Simulation summary

With DFT (r2SCAN), we obtain for tetragonal MgInAlTe4 (#82) a length of lattice vector a of 6.238 Å, a c-axis length of 12.34 Å, a density of 4.678 g/cm^3, a mean distance to the closest neighbouring atom of 2.688 Å, a smallest first-neighbour distance of tellurium of 2.637 Å and a longest center-to-vertex distance in the Te coordination polyhedron of 2.817 Å.